Computed values

the gas-phase oxidative addition Pt(acac)2 + H2O → PtH(acac)2(OH), acac: acetylacetonate
functional: ωB97X-D3(BJ)
remark: a species has a lower, rearranged form
entropy change of the reaction at 298 K and 1 bar: -134.2 J/(mol K)
change in zero-point energy on reaction: 5.3 kJ/mol

single Rh adatom on α-cristobalite SiO2(101) with 4.9 Si-CH3 per nm², not reacted with the substrate
functional: PBEsol
remark: the same calculation in r2SCAN+rVV10 missed its lab check; an atom lies within the surface
adatom binding energy Eb, free-atom reference (positive = bound): 2.45 eV

ruthenium monosilicide in Pm-3m, freestanding 0.76 nm (111) film, 9 atomic layers, Si-terminated on both sides, T = 300 K, transport along [1-21]
functional: r2SCAN
remark: not checked against measurements
conductance per unit width in the ballistic limit (Fermi energy shifted by -0.2 eV): 7.63 G₀/nm
conductance per unit width in the ballistic limit (Fermi energy shifted by -0.1 eV): 7.07 G₀/nm
conductance per unit width in the ballistic limit (Fermi energy shifted by +0.1 eV): 6.25 G₀/nm
conductance per unit width in the ballistic limit (Fermi energy shifted by +0.2 eV): 4.61 G₀/nm

stack of Al2O3 on Al0.25Ga0.75N(0001), interface 1, Ga-face Al0.25Ga0.75N(0001)/Al2O3
functional: TASK
remark: one small model of the interface; the same calculation in HSE06 missed its lab check
valence band discontinuity, Ev(Al0.25Ga0.75N) − Ev(amorphous Al2O3): 0.08 eV
ΔEC = EC(a-Al2O3) − EC(Al0.25Ga0.75N): 2.36 eV

the reaction Ru(Me-amd)(CO)* → Ru(CO)* + Me-amd* on Al-terminated RuAl(100), Me-amd: N,N'-dimethylacetamidinate
functional: harmonic transition-state theory on RPBE//rev-vdW-DF2
log10 of the forward rate constant in s⁻¹ at 200 °C: 7.3
log10 of the forward rate constant in s⁻¹ at 300 °C: 8.4
log10 of the forward rate constant in s⁻¹ at 400 °C: 9.2

gas-phase dissociation WCl5(OiPr) → WCl5 + OiPr
functional: ωB97M-V//ωB97X-D3(BJ)
remark: not checked against measurements
BDE(0 K): 2.74 eV

Ga2O3 in the amorphous phase, Ga atom (bonded to 5 O; to 4 O without the defect; 2.56 Å from the defect) at interstitial H (charge -1; as a hydroxyl; nearest metals Ga at 2.6 Å, Ga at 2.6 Å, Ga at 2.8 Å, Ga at 2.8 Å and Ga at 2.9 Å)
functional: LAK on r2SCAN geometries
remark: such values missed their lab check; a learned potential made the glass; metals trap two of the electrons, and in HSE06 such forms are almost never as stable as charge +1
⁷¹Ga quadrupolar coupling constant C_Q: 15.5 MHz

bare Pt(111), one impact of a neutral 6.8 eV Xe atom, incident at 30° from the normal, on a line that passes 1.38 Å from Pt at the top and 1.69 Å from Pt at the top, slab at 0 K
functional: r2SCAN molecular dynamics
remark: one trajectory, not a mean
maximum depth reached by the incident Xe (zero at the highest slab atom, positive into the slab): -1.62 Å
minimum over time of the distance from the projectile to the nearest Pt atom: 2.22 Å
highest single-atom platinum recoil energy in the target: 1.35 eV

GaP in F-43m, As on Ga's site at the intrinsic stacking fault on (111), charge 0
functional: r2SCAN (VASP)
net atomic charge of As from Bader analysis, site nearest the fault plane: 0.4 e
closest arsenic–phosphorus contact at the position nearest the plane of the fault: 2.508 Å
off-center displacement of As at the site closest to the fault plane: 0.02 Å
Bader charge on As in the bulk-like region far from the fault: 0.4 e
distance from As to its nearest P neighbor in the bulk-like region far from the fault: 2.505 Å
distance of the As atom from its ideal site in the bulk-like region far from the fault: 0.01 Å

amorphous indium gallium zinc oxide with an atomic ratio of In:Ga:Zn = 2:2:1, O atom (bonded to 2 In and 2 Ga; 2.98 Å from the defect) at interstitial H (charge +1; as a hydroxyl; nearest metals Ga at 2.5 Å, Zn at 2.6 Å, In at 2.8 Å, In at 2.8 Å and In at 3.0 Å)
functional: r2SCAN
remark: such values missed their lab check; a learned potential made the glass
NQCC C_Q for ¹⁷O: -3.32 MHz
electric field gradient asymmetry parameter: 0.28

bare Cu(111) surface, Ti atom (bonded to 4 Br, and to 3 Cu of the surface) of intact adsorbed TiBr4, adsorbed at an areal density of 1.14/nm²
functional: r2SCAN ΔSCF on r2SCAN+rVV10 geometries
remark: its lab check passed, but had no case like this; its calibration, in a metal, may not carry over; less sure for a transition metal in a compound
titanium 2p3/2 electron binding energy below the Fermi level after calibration against a single experimental peak: 454.90 eV

gas-phase dissociative electron attachment e⁻ + BH(NMe3) → BH⁻ + NMe3
functional: CCSD(T)//ωB97X-D3(BJ)
remark: not checked against measurements; a ground state's spin is unsure
reaction threshold energy from thermochemistry at 0 K: 0.95 eV

borosilicate glass with four B to 15 Si (modelled as Si30B8O72), reaction B-O + H2O → B-OH + H-O of one molecule with one B-O bond, at one 1.37 Å bond picked for a low product, with the attacked B bonded to 3 O, and the leaving O to 2 B at an angle of 130° to the bond, at the transition state
functional: r2SCAN+rVV10
remark: the glass is a bond-switching model
net atomic charge on the attacked B (Bader): 2.44 e
partial charge (Bader) on the leaving O: -1.54 e
AIM charge on the oxygen atom from the reactant molecule: -1.34 e
transferred-H Bader charge: 0.65 e

monoclinic zirconia in P21/c, Mn interstitial (Mn_i)
functional: DD-RSH-CAM
remark: a lower state may be missing; less sure for a partly filled d or f shell; a charge may not be stable; this method missed its lab check
(-3/-1) charge transition level above the VBM: 6.17 eV
(-3/-1) charge transition level below the CBM: 0.12 eV

amorphous indium gallium oxide with an atomic In:Ga ratio of 1:2, O atom (bonded to 1 In and 2 Ga; 3.14 Å from the defect) at an O vacancy (charge 0; the missing O was bonded to 4 Ga; nearest metals Ga at 1.8 Å, Ga at 2.1 Å, Ga at 2.3 Å, Ga at 2.3 Å and Ga at 3.2 Å)
functional: LAK on r2SCAN geometries
remark: such values missed their lab check; a learned potential made the glass
NQCC C_Q for ¹⁷O: 3.96 MHz

gas-phase conversion of WF6 to W(OOH)F5 via protonolysis by H2O2 with release of HF
functional: ωB97X-D3(BJ)
entropy change from separated reactants to the transition state on the singlet potential energy surface at 298 K and 1 bar: -156.0 J/(mol K)
zero-point energy of the singlet transition state relative to the separated reactants: 1.2 kJ/mol

MnBr(CO)⁺ + CO + 2e⁻ channel in electron ionization of gas-phase MnBr(CO)2
functional: PBE0-D3(BJ)//ωB97X-D3(BJ)
remark: not checked against measurements
reaction threshold energy from thermochemistry at 0 K: 7.98 eV

vapor-phase conversion of Pt(CH3)2 into Pt(C2H5)(CH3)2I via CH3CH2I oxidative addition
functional: PBE0-D3(BJ)//ωB97X-D3(BJ)
remark: the same calculation in ωB97M-V missed its lab check on activation energies; backside and radical paths weren't searched
enthalpic barrier at 298 K from infinitely separated reactants along the singlet reaction path: -28.0 kJ/mol

the reaction Ni(CH2CHCH2)(Cp)* → Ni(Cp)* + CH2CHCH2* on Al/Ni-terminated NiAl(110)
functional: rev-vdW-DF2
remark: this method missed its lab check; DFT didn't follow the whole path
reaction barrier measured from the adsorbed reactant: 1.23 eV
apparent activation energy relative to the gas-phase reactant: 0.62 eV

amorphous Al2SiO5, one H2 molecule, at one cell's bottleneck, in a ring of 5 Al, 1 Si and 6 O atoms, centred 1.75 Å from the nearest atom of the undisturbed glass, closest contact H to O 1.90 Å, at the transition state
functional: r2SCAN+rVV10
remark: a learned potential made the glass
rigid-host harmonic ω_max of the guest: 4380 1/cm
2nd largest harmonic wavenumber of the guest species with the host immobilized: 1070 1/cm
3rd highest harmonic eigenfrequency of the guest with the glass immobilised: 640 1/cm
4th highest harmonic normal-mode frequency of the gas species with the glass network fixed: 430 1/cm
5th highest harmonic normal-mode frequency of the gas species with the glass network fixed: 260 1/cm

diamond cubic silicon in Fd-3m, Sb–Cl complex (Sb_Si–Cl_i), spin magnetic moments of 0 and 1 μB in charge states +2 and +1, respectively
functional: HSE06
remark: one charge is never the lowest (negative U); the pair isn't bound at some charges
(+1/+2) charge transition level above the VBM: 0.70 eV
(+1/+2) charge transition level below the CBM: 0.44 eV

low-density amorphous InGaZnO4 (5.24 g/cm³), Zn atom (neighbours O at 1.87, 1.96 and 2.06 Å; H at 1.65 Å; nearest metal Ga at 2.76 Å; 1.65 Å from the defect) at an O vacancy holding one H (charge +1; as H on metal; the missing O was bonded to 2 In and 2 Zn; nearest metals Zn at 1.7 Å, In at 2.3 Å, Zn at 2.4 Å, In at 2.8 Å and Zn at 4.3 Å)
functional: LAK ΔSCF on r2SCAN geometries
remark: not checked against measurements; a learned potential made the glass; includes a lasting rearrangement of the glass; without the cell's charged background, about 0.2 eV higher per unit of positive charge
Zn 2p core-level shift (CLS) from the mean Zn binding energy in the pristine film: 0.43 eV

regular Si-Si bond site with hydrogen added near the interface between SiO2 and a (001)-oriented Si substrate (model 3), z = 1.6 Å into Si, with z = 0 at interface 1
functional: r2SCAN
remark: one site in one model; one charge is only metastable; the passivant doesn't stay bonded at the defect; the defect moves or rebonds away from this site; the same calculation in HSE06 missed its lab check
energy of the 0/-1 charge transition level above the valence-band maximum of silicon: 0.78 eV

isolated system of one neutral yttrium atom and one neutral lutetium atom, lowest-lying state found, unrestricted orbitals
functional: scalar-relativistic r2SCAN
total spin squared ⟨S²⟩ at an interatomic distance of 1.4 Å: 6.01
total spin squared ⟨S²⟩ at an interatomic distance of 1.5 Å: 6.01
total spin squared ⟨S²⟩ at an interatomic distance of 1.6 Å: 6.02
total spin squared ⟨S²⟩ at an interatomic distance of 1.8 Å: 6.01
total spin squared ⟨S²⟩ at an interatomic distance of 2 Å: 0.00
total spin squared ⟨S²⟩ at an interatomic distance of 2.2 Å: 6.09

isolated system of one neutral aluminum atom and one neutral zirconium atom, lowest state found, E(AB) − E(A) − E(B)
functional: scalar-relativistic CCSD(T)
remark: not checked against measurements; less sure, as one determinant describes the pair poorly
interaction energy ΔE_int at 1.5 Å: 13.66 eV
interaction energy ΔE_int at 1.6 Å: 8.958 eV
interaction energy ΔE_int at 1.8 Å: 3.496 eV

thermal ALD of Al3Sc on Al/Sc-terminated Al3Sc(111) from Sc(N(CH3)2)3, then Al(C2H5)3, doses: 10 Pa for 2 s then 100 Pa for 10 s, with 5 s purges
functional: a mean-field microkinetic model on optB88-vdW//rev-vdW-DF2 (worse than guessing on published processes)
remark: this model missed its lab check; growth from the precursor alone may be false; the model has no sink for the precursor's carbon, so any that stays limits growth; saturation is unsure, as dense layers rebuild the surface; the cycles deposit an excess of the co-reactant's metal, with solid C favoured; the co-reactant alone keeps depositing its own metal
net Al growth per cycle at 400 °C: 4.8 atoms/nm²
net Sc growth per cycle at 400 °C: 0.00 atoms/nm²

2H-WS2 in P63/mmc, Ga on W's site, with the pure elements as reservoirs
functional: HSE06
remark: a hybrid suits this metal reservoir poorly; not checked against measurements
formation energy (charge -2, Fermi level at VBM): 6.27 eV

gas-phase dissociative ionization e⁻ + SiH3CH2SiH2Me → CH3SiH2CH2SiH2 + H⁺ + 2 e⁻, parent molecule: 1,3-disilabutane
functional: CCSD(T)//ωB97X-D3(BJ)
remark: not checked against measurements
reaction threshold energy from thermochemistry at 0 K: 17.49 eV

SiH3I* → SiH3* + I* on Mo(111)
functional: optB88-vdW//rev-vdW-DF2
remark: the same calculation in rev-vdW-DF2 missed its lab check; it probably has a faster way to split; no saddle, as the path falls straight to the products; a reactant or product has no intact minimum
maximum energy along the proposed reaction path, relative to the gas-phase reactant: -2.23 eV

gaseous Ge(iPr-amd)2, iPr-amd: N,N'-diisopropylacetamidinato
functional: PBE0-D3(BJ)
dipole moment: 1.76 D
ε_HOMO: -5.42 eV
theoretical energy difference between the LUMO and the HOMO: 5.15 eV
zero-point vibrational correction: 1285.3 kJ/mol
standard-state entropy at 298 K: 729 J/(mol K)
harmonic vibrational frequency of the most intense IR band: 1607 1/cm

gas-phase dissociative ionization e⁻ + Ru(PhEt)(chd) → Ru(PhEt) + chd⁺ + 2 e⁻, PhEt: ethylbenzene, chd: 1,3-cyclohexadiene
functional: ωB97M-V//ωB97X-D3(BJ)
remark: not checked against measurements; the double hybrid and the other functionals disagree
reaction threshold energy from thermochemistry at 0 K: 11.40 eV

monoclinic hafnium oxide in P21/c, Sn–vacancy complex (SnHf–VO), O site type: 3 × Hf at mean 2.08 Å, spin polarization 0 μB at q = +2 and 1 μB at q = +1, metastable minimum used for q = +2
functional: HISS
remark: one charge is never the lowest (negative U); such values missed their lab check
classical (Franck-Condon) emission energy for radiative electron capture at charge +2: 1.14 eV
vertical defect-to-conduction-band transition energy, initial charge +1: 4.33 eV